According to r2SCAN, Reuss's bound at 300 K, Sc2Os in I4/mmm has a BR (300 K, r2SCAN) of 69.0 GPa. At the HSE06 level, In2Si2O7 in Fd-3m shows a calculated smallest direct gap of 4.22 eV and a calculated band-gap energy (incl. SOC) of 3.71 eV.